First-principles data

Q: What does WC give for the ordered Hf0.5Ti0.5Te2(110) surface (Imma) (5.5 Å film)?
A: The theoretical band-gap energy is 0.26 eV.

Q: What does HSE06 give for neutral interstitial cadmium in K2CdAsH (P21/m) (30-atom cell)?
A: The theoretical widest band gap in the vicinity of the Fermi level is 1.494 eV and the theoretical highest occupied to lowest unoccupied eigenvalue gap is 1.494 eV.

Task: estimate the PBEsol result for the (100) surface of GdInO3 (Pnma) (8.8 Å film).
Answer: conduction band minimum below the vacuum level 3.96 eV

Q: What does TM give for substitutional zinc on the gallium site (site 2 of 3) in Y2IrPd3Ga4 (P-4m2) (1 in 12) (remark: doubtful: it includes the strain energy of another functional's geometry)?
A: The substitutional energy is 0.46 eV.

Task: estimate the r²SCAN+rVV10 result for a neutral rhodium antisite on the nickel site in Hf3Rh3Ni2B (P-62m) (27-atom cell).
Answer: density of states N(E) averaged over approximately EF ± 0.4 eV 0.439 states/eV per atom

Task: estimate the HSE06 result for the Ag2SiTe3(010) surface (P21/c) (3.6 Å film).
Answer: theoretical minimum direct band gap 2.241 eV

Task: estimate the r2SCAN result for the Y6Zn5Al(010) surface (Cmmm) (15.0 Å film).
Answer: density of states N(E) averaged over approximately EF ± 0.2 eV 0.788 states/eV per atom

Q: What does HSE06 give for the CaAu3Sn3(010) surface (P21/m) (7.0 Å film)?
A: The density of states N(E) averaged over approximately EF ± 0.2 eV is 0.235 states/eV per atom.

Task: estimate the PBEsol result for substitutional sodium on the calcium site in CaHfPd6 (P4/mmm) (1 in 4).
Answer: density of states N(E) averaged over approximately EF ± 0.4 eV 0.679 states/eV per atom

Q: What does r²SCAN+rVV10 give for Cl substituting for Te in W3MoSe6Te2 (Cm) (1 in 4)?
A: The a-axis length is 6.660 Å, the lattice parameter b is 26.98 Å, the lattice constant c is 3.327 Å, the average distance from the dopant site to its 3 nearest neighbors is 2.500 Å and the relative change in volume per atom is -2.017 %.

Task: estimate the PBEsol result for substitutional zinc on the silicon site in C40 CrSi2 (1 in 18) (remark: doubtful).
Answer: substitutional energy 1.07 eV

Q: What does PBEsol give for Sr2YS3 (P-3m1)?
A: The elastic tensor component C33 is 113.8 GPa, the elastic tensor component C44 is 58.31 GPa, the Poisson's ratio (Hill) is 0.236, the longitudinal wave velocity of the polycrystalline aggregate is 5.500 km/s, the transverse elastic wave velocity in the polycrystal is 3.235 km/s and the Debye temperature from elastic wave velocities is 370.1 K.

Task: estimate the r2SCAN result for the (001) surface of Ca3Ag2F8 (P2/m) (9.6 Å film).
Answer: surface energy per unit area 0.40 J m-2

Task: estimate the r2SCAN result for the Rh3CoGa4(110) surface (P4/mmm) (6.3 Å film).
Answer: density of states N(E) averaged over approximately EF ± 0.2 eV 0.420 states/eV per atom, spin polarization near EF -10.26 % and maximum spin magnetic moment on a single atom 1.260 μ_B

Q: What does PBEsol+DMFT give for Ti4Fe5Ga (P4/mmm)?
A: The theoretical band-gap energy is 0.00 eV.

Task: estimate the r2SCAN result for a neutral bismuth antisite on the selenium site (site 5 of 6) in KP2BiSe6 (P21) (40-atom cell).
Answer: total spin moment ms of the cell 1 μ_B and maximum spin magnetic moment on a single atom 0.284 μ_B

Task: estimate the r2SCAN result for substitutional germanium on the aluminum site in Zr2VAl3 (R-3m) (1 in 12).
Answer: density of states N(E) averaged over approximately EF ± 0.4 eV 0.813 states/eV per atom

Task: estimate the r2SCAN result for a neutral O interstitial in Rb2LiCoCl6 (P-3m1) (30-atom cell).
Answer: maximum change in position of a host atom 0.848 Å

Task: estimate the LAK result for Si4CGe3 (P-4m2).
Answer: density of states N(E) averaged over approximately EF ± 0.4 eV 0.039 states/eV per atom

Task: estimate the MS1 result for the CaAuInGa(110) surface (Cmc21) (4.2 Å film).
Answer: workfunction 3.00 eV

Q: What does LDA give for the neutral hafnium vacancy (next to 6 Se) in ordered HfSnS1.5Se2.5 (P3m1) (36-atom cell) (remark: doubtful)?
A: The total spin moment ms of the cell is 0.094 μ_B and the maximum spin magnetic moment on a single atom is 0.009 μ_B.

Q: What does MACE-MPA-0 (machine-learned potential) give for Zr5Sc3Fe2Co6 (C2)?
A: The enthalpy of formation is -0.29 eV/atom.

Q: What does PET-MAD-S 1.6 (machine-learned potential) give for HfTiGe2Se8 (I-4)?
A: The mean atomic volume is 22.2 Å³ per atom.

Q: What does HSE06 give for the PtGe2(110) surface (Fm-3m) (10.6 Å film)?
A: The workfunction is 4.76 eV.